First-principles data

1. tetragonal CrInCs$_2$I$_2$Cl$_4$ (space group I4/mmm, #139): LDA (remark: doubtful: it includes the strain energy of another functional's geometry) formation energy referenced to the Fm$\bar{3}$m phases of Cs$_2$InCrCl$_6$ and Cs$_2$InCrI$_6$ 31.43 meV per atom
2. tetragonal Al$_2$Ni (space group I4/mmm, #139), (100) face, 6.0 Å film: HSE03 vacuum work function 4.44 eV
3. TiSi3C4 (space group Cm), (010) surface, 7.8 Å film: HSE06 electron affinity χ 3.42 eV
4. orthorhombic TiMo$_4$TaNb$_6$ (space group Immm, #71): MACE-MPA-0 (machine-learned potential) average volume per atom 17.1 Å³ per atom
5. monoclinic Si$_5$C$_7$ (space group Pm, #6), neutral point defect Vac$_{\mathrm{C}}$ (site 6 of 7), 24-atom cell, Si-rich: r²SCAN+D4 E$_{form}$ 2.26 eV
6. monoclinic Si$_7$Ge$_2$Sn$_5$ (space group Cm, #8), neutral point defect Vac$_{\mathrm{Ge}}$ (next to 1 Si and 3 Sn), 42-atom cell: r2SCAN mean outward NN displacement Δr around the defect -0.411 Å, maximum atomic displacement in the host lattice 0.799 Å
7. RbBiF6 (space group R-3), (11-20) surface, 11.7 Å film: r²SCAN+SOC ionisation energy 10.18 eV
8. monoclinic TiGe$_3$O$_8$ (space group P2/m, #10), neutral point defect Vac$_{\mathrm{Ti}}$, 48-atom cell, from the pure elements: LDA (remark: doubtful: it includes the strain energy of another functional's geometry) E$_{form}$ 15.90 eV
9. trigonal Ru$_2$MgCaO$_6$ (space group P312, #149): HSEsol (remark: not the ground state; doubtful) calculated energy band gap 0.70 eV
10. CdVO3 (space group Pnma), (100) surface, 7.1 Å film: HSE06 ionisation energy 5.02 eV
11. trigonal Al$_3$Ga$_5$Te$_3$Se$_5$ (space group P3m1, #156), point defect Bi$_{\mathrm{Se}}$ (site 5 of 5), 1 in 15: LDA (remark: doubtful: it includes the strain energy of another functional's geometry) substitution energy 1.74 eV
12. tetragonal Zn$_2$Pd$_3$Ti (space group P4/mmm, #123): PBEsol ΔE$_f$ -0.59 eV per atom
13. tetragonal Pt$_4$Rh$_4$W (space group I4/mmm, #139): LDA calculated energy band gap 0.00 eV
14. RhAl2 (space group P-62m), Pd substituting for Rh (site 1 of 2), 16.7% Pd: r²SCAN+SOC electronic DOS in a window of about ±0.4 eV centered on the Fermi energy 0.266 states/eV per atom
15. tetragonal In$_5$Nb$_2$ (space group P4/mbm, #127), (100) face, 15.0 Å film: r²SCAN+D3(BJ) surface energy γ 1.68 J m⁻²
16. rhombohedral VZr$_2$Se$_6$ (space group R$\bar{3}$, #148): r²SCAN+D3(BJ)+SOC magnetization M 0.13 μB/atom
17. tetragonal Zn$_2$OSe (space group I$\bar{4}$2d, #122): SG4 conduction-band effective mass 0.08 m0
18. Ga7HgP4As4 (space group P1), far pair: LDA calculated HOMO-LUMO energy gap ΔE$_{HL}$ 0.026 eV
19. orthorhombic Sc$_3$Ge$_4$ (space group Cmcm, #63), neutral point defect Vac$_{\mathrm{Ge}}$ (next to 2 Ge and 7 Sc), 42-atom cell, Ge-rich: PET-OMAD-S (machine-learned potential) E$_{form}$ 1.78 eV
20. rhombohedral ZnCoIr$_2$ (space group R3m, #160), (11$\bar{2}$0) face, 4.0 Å film: PBEsol ⟨d$_{NN}$⟩ 2.465 Å, film thickness (nucleus to nucleus) 2.831 Å, minimum distance between any two atoms 2.267 Å
21. tetragonal AlIn$_3$Ag$_4$Sr$_2$ (space group P$\bar{4}$m2, #115), neutral point defect Vac$_{\mathrm{Sr}}$, 30-atom cell: r2SCAN mean outward NN displacement Δr around the defect -0.043 Å, maximum atomic displacement in the host lattice 0.585 Å
22. ZnWO4 (space group P2/c): PBEsol (remark: doubtful) directionally averaged hole effective mass (harmonic mean) 1.558 m0
23. orthorhombic Ca$_4$SiGeO$_8$ (space group Cmmm, #65): HLE17 (remark: doubtful) directionally averaged hole effective mass (harmonic mean) 1.562 m0
24. rhombohedral InSbO$_3$ (space group R$\bar{3}$, #148): r²SCAN+D3(BJ) calculated energy band gap 3.47 eV